DFT results

With PET-MAD-S 1.6 (machine-learned potential), we obtain for a freestanding sheet of germanium phosphide [No. 160] (1 monolayer) (remark: doubtful: it includes the strain energy of another functional's geometry) an E_f of -0.01 eV/atom.